{"formula": "Na2OSe", "sg": "P6_3mc, no. 186", "xc": "SevenNet-l3i5 (machine-learned potential)", "volume [Å³/atom]": 21}